| Crystal | Case | Functional | Remark | Reverse activation energy relative to the separately adsorbed products [eV] |
|---|---|---|---|---|
| SiI_ads → I_ads + Si_ads on Si-precovered Mo(110), with 16.9 × 10^14 Si atoms/cm² already on the surface | 1.12 nm² cell | rev-vdW-DF2 | this method missed its lab check on clean surfaces' barriers; the barrier may be too high, as the path starts above the reactants' lowest state; the saddle has no imaginary mode on a rigid slab | 0.28 |